formula & symmetry & method & net spin moment [μB/atom] \\
\hline
Ni$_{5}$(TeO$_{3}$)$_{4}$Br$_{2}$ & C2/c & r²SCAN+U+rVV10 & 0.0 \\
Zr7SnMo16O64 & C2/m & rev-vdW-DF2 & 0.0 \\
Mg$_{8}$Cd$_{7}$ZnSe$_{8}$S$_{8}$ & Cm & HSEsol & 0.0 \\
AgGe$_{2}$Te$_{3}$ & C2/m & DFT-r2SCAN & 0.0 \\